crystal & case & functional & remark & common logarithm of the net per-site reaction rate in s⁻¹ at 150 °C, competition from other reactions ignored & common logarithm of the net per-site reaction rate in s⁻¹ at 250 °C, competition from other reactions ignored & common logarithm of the net per-site reaction rate in s⁻¹ at 350 °C, competition from other reactions ignored & common logarithm of the net per-site reaction rate in s⁻¹ at 450 °C, competition from other reactions ignored \\
\hline
amorphous SiO₂ surface with an OH density of 4.1 nm⁻² & reaction OH* + iPrOH → OiPr* + H2O (iPrOH = isopropanol), at a gas pressure of 10 Pa, in a 1.45 nm² simulation cell & transition-state theory on optB88-vdW//r2SCAN+rVV10 & r2SCAN+rVV10 missed its lab check on sticking probabilities; one patch of a glass that a learned potential made; the slab has a lower form & -5.2 & -3.9 & -3.5 & -3.2 \\